DFT results

A Hg antisite on the Cd site in tetragonal ordered Hg₀.₂₅Cd₀.₇₅Te (space group P4̄m2) (2f (0.5, 0.5, 0.25), growth limit minimizing the defect's ΔHf) was studied in r2SCAN+rVV10 with HSE06 band edges, where its charge-state +2 formation energy (EF at the VB maximum) equals 1.01 eV and its charge-state 0 formation energy (EF at the VB maximum) equals 0.02 eV.

Interstitial H in BaSnSi3O9 (space group P-6c2) (in the growth that favours it most) was studied in r2SCAN with HSE06 band edges (remark: further charges may be stable), where its charge-state +1 formation energy (EF at the VB maximum) equals -1.91 eV and its charge-state -1 formation energy (EF at the VB maximum) equals 6.56 eV.